Calculated properties

When the (211) Y3AlN surface [Pm-3m] is calculated with r2SCAN+rVV10, the work function φ is 2.96 eV.